Calculated properties

## orthorhombic perovskite potassium niobate, Ir atom occupying a Nb lattice site, on 1 of 6 sublattice sites
DFT-PBEsol results
net spin magnetic moment per cell: 2 μ_B
largest on-site spin moment: 0.812 μ_B

## trigonal GaAlAs2 (P-3m1), (11-20)-oriented surface, t_film = 5.6 Å
MACE-MPA-0 (machine-learned potential) results
remark: doubtful: the cell's symmetry or starting geometry may have kept it from a lower structure
specific surface energy: 0.39 J m⁻²

## tetragonal WRhPtNi (I-4m2), (100)-oriented surface, t_film = 9.5 Å
r2SCAN-L results
electron work function: 5.00 eV

## tetragonal Fe4NiAl5 (P4/mmm), (110)-oriented surface, t_film = 6.1 Å
BEEF-vdW results
remark: doubtful
spin polarization ratio near the Fermi energy: -55.59 %

## trigonal Pd4Te5S3 (P3m1), neutral Te-on-S antisite defect (site 3 of 3), 36-atom supercell, referenced to the pure elements
hybrid DFT (HSE06) results
remark: doubtful: it includes the strain energy of another functional's geometry
E_form: -0.74 eV

## MgZn3O4 (I4/mmm), neutral O vacancy (next to 2 Mg and 4 Zn), 40-atom cell, from the pure elements
MACE-MPA-0 (machine-learned potential) results
E_form: 5.29 eV

## NiSi2 (Fm-3m), Ru substituting for Si, 1 in 16
DFT (r2SCAN) results
ΔE_sub: 0.56 eV

## YAl (Pm-3m), (110) surface, 12.6 Å film
HSEsol results
computed bandgap: 0.00 eV